Calculated properties

Formula & Space group & System & Method & Remark & ²⁹Si A-tensor principal component of least magnitude [MHz] & Median-magnitude eigenvalue of A(²⁹Si) [MHz] & Largest-magnitude principal value of the ²⁹Si hyperfine tensor [MHz] \\
\hline
diamond cubic Si & Fd-3m & Ge on Si's site next to interstitial Si, charge +1, spin 1/2, about Cs symmetry, nucleus: Si with 4 Si at 2.35 to 2.38 Å, 3.06 Å from the atom with the most spin, mean of 2 alike & HSE06 & this charge is never the stable one; the isotropic part lacks core polarization & -17.1 & -17.3 & -22.1 \\
4H-SiC & P63mc & interstitial W, 4H polytype, charge +1, spin 1/2, about C3v symmetry, nucleus: Si with 4 C at 1.86 to 1.89 Å, 4.93 Å from the atom with the most spin, mean of 3 alike & HSE06 & the isotropic part lacks core polarization & -5.63 & -5.72 & -6.77 \\
β-Si3N4 & - & carbon in an interstitial position, charge +3, spin 1/2, about Cs symmetry, nucleus: Si with 4 N at 1.72 to 1.75 Å, 4.32 Å from the atom with the most spin & HSE06 & the isotropic part lacks core polarization & -12.4 & -12.4 & -17.2 \\